DFT results

We ran HSE06+D3(BJ) on a neutral vacant iodine site (site 4 of 4) in triclinic TeI4 in #2 (30-atom cell) (remark: doubtful) and found that its calculated maximum gap around the Fermi energy is 1.016 eV and its calculated HOMO-LUMO gap is 1.016 eV.
When Fe substituting for Ti in TiPtS4 in P-3m1 (1 in 4) is calculated with PET-OMat-S (machine-learned potential) (remark: doubtful: it includes the strain energy of another functional's geometry), the substitution energy is 3.47 eV.
When the (001) face of monoclinic VGe2O6 in #15 (10.4 Å film) is calculated with DFT (PBEsol), the net magnetic moment μ is 0.11 μ_B/atom.
When monoclinic GaInSc6N8 in #5 is calculated with AM05, the calculated electronic band gap is 0.81 eV.
When the (111) face of cubic Mg2Ca6O in #225 (11.7 Å film) is calculated with DFT (PBEsol), the near-Fermi-level density of states (DOS, window half-width ≈ 0.2 eV) is 0.900 states/eV per atom.
When the (101) face of tetragonal RhFeTa4 in #124 (7.8 Å film) is calculated with optB86b-vdW, the near-Fermi-level density of states (DOS, window half-width ≈ 0.2 eV) is 1.124 states/eV per atom.
We ran hybrid DFT (HSE06) on CrAl7 in Fm-3m and found that its near-Fermi-level density of states (DOS, window half-width ≈ 0.4 eV) is 0.318 states/eV per atom, its degree of spin polarisation around EF is 3.55 % and its max. atomic spin moment ms is 3.752 μ_B.
When the (100) face of tetragonal AuNb8 in #139 (14.5 Å film) is calculated with hybrid DFT (HSE06), the near-Fermi-level density of states (DOS, window half-width ≈ 0.2 eV) is 0.824 states/eV per atom.
When triclinic Mo2O2ICl7 in #1 is calculated with vdW-DF-C09, the formation enthalpy is -1.36 eV atom⁻¹.
We ran DFT (PBEsol) on a neutral lutetium self-interstitial in monoclinic W2LuKO8 (48-atom cell) (remark: doubtful: the cell isn't fully relaxed) and found that its calculated maximum gap around the Fermi energy is 2.726 eV and its calculated HOMO-LUMO gap is 0.000 eV.
We ran r²SCAN+D3(BJ) on substitutional tungsten on the niobium site (site 2 of 2) in orthorhombic Nb2TaN3 in #44 (1 in 8) and found that its substitution energy is 1.85 eV.
We ran hybrid DFT (HSE06) on Sn substituting for Zr in Zr2S in P63/mmc (1 in 16) and found that its substitution energy is 1.22 eV.
When the (100) surface of Rh3Ni7 in C2/m (12.7 Å film) is calculated with MACE-MPA-0 (machine-learned potential), the surface energy per unit area is 2.40 J m⁻².
When substitutional antimony on the germanium site (9-fold site) in tetragonal Sr5Ge3 in #140 (1 in 12) is calculated with rev-vdW-DF2 (remark: doubtful: it includes the strain energy of another functional's geometry), the substitution energy is -0.86 eV.
When PtPd12Bi3 in P4/mmm is calculated with WC, the near-Fermi-level density of states (DOS, window half-width ≈ 0.4 eV) is 0.798 states/eV per atom.
We ran HISS on substitutional cerium on the calcium site in orthorhombic Al2Ca2O5 in #46 (1 in 8) and found that its calculated HOMO-LUMO gap is 1.317 eV, its cell spin magnetic moment is 2 μ_B and its max. atomic spin moment ms is 1.002 μ_B.
When Sn3SiO8 in C222 is calculated with DFT (PBEsol) (remark: doubtful), the harmonic average of the effective mass of holes over crystal directions is 3.053 m0.
When a neutral boron antisite on the manganese site in rhombohedral SrB2MnO6 in #148 (40-atom cell, from the pure elements) is calculated with SCAN+rVV10 (remark: doubtful: it includes the strain energy of another functional's geometry), the energy of formation is 3.23 eV.
When a two-dimensional structure of monoclinic Mo2NbS2Se4 in #8 (1 layer) is calculated with rVV10, the near-Fermi-level density of states (DOS, window half-width ≈ 0.2 eV) is 0.518 states/eV per atom.
We ran DFT (r2SCAN) on triclinic NiSc5 in #2 and found that its cell parameter a is 3.315 Å, its cell parameter along the b axis is 5.799 Å, its lattice constant c is 7.666 Å, its volumetric mass density is 3.595 g/cm³, its average nearest-neighbor distance ⟨dNN⟩ is 2.794 Å and its mean interatomic distance between nickel and its 8 nearest neighbouring atoms is 2.744 Å.
When the (11-20) face of rhombohedral Ni2IrLa in #160 (4.2 Å film) is calculated with DFT (PBEsol), the workfunction is 4.20 eV.
We ran HSE03 on rhombohedral AlGa2InO6 in #148 and found that its electron band mass is 0.29 m0.
When the (100) face of tetragonal FeMnBaAs2 in #119 (7.9 Å film) is calculated with DFT (PBEsol) (remark: doubtful), the net magnetic moment μ is 0.62 μ_B/atom.
We ran DFT-LDA on the (010) face of monoclinic In5Se in #8 (3.8 Å film) (remark: doubtful: it includes the strain energy of another functional's geometry) and found that its surface energy per unit area is 0.56 J m⁻².
We ran TM on a neutral vacant barium site in tetragonal FeBaP in #129 (24-atom cell) and found that its near-Fermi-level density of states (DOS, window half-width ≈ 0.4 eV) is 0.824 states/eV per atom.
We ran DFT (r2SCAN) on substitutional phosphorus on the sulfur site (4-fold site) in covellite CuS (16.7% P) and found that its cell parameter a is 3.746 Å, its lattice constant c is 16.41 Å, its mean dopant-site bond length (CN = 4) is 2.241 Å and its change in average atomic volume is -1.042 %.
When the (11-20) face of trigonal MnSrTeO6 in #149 (10.2 Å film) is calculated with DFT (PBEsol), the surface energy per unit area is 1.22 J m⁻².
We ran HSE12s on a two-dimensional structure of monoclinic SbSeCl in #11 (1 layer) and found that its calculated direct band gap is 2.000 eV.
When a neutral In-on-Zn antisite in AgZnIn in P3m1 (27-atom cell) is calculated with DFT (r2SCAN), the mean outward relaxation of the nearest neighbours around the defect is 0.090 Å and the maximum host-atom displacement is 0.229 Å.
We ran N12 on orthorhombic NiHfSb in #51 (remark: doubtful: the average over energy may be far from the value at the Fermi level itself, and can even change the other way) and found that its near-Fermi-level density of states (DOS, window half-width ≈ 0.4 eV) is 0.613 states/eV per atom.
When a (110) film of RhCo (about 9 Å thick ({100} on the underlying cubic axes)) is calculated with DFT (PBEsol), the calculated electronic band gap is 0.00 eV.
We ran WC on a neutral Ga-on-P antisite in Ga3AlPAs3 in Pmm2 (32-atom cell) (remark: doubtful) and found that its cell spin magnetic moment is 0.252 μ_B and its max. atomic spin moment ms is 0.030 μ_B.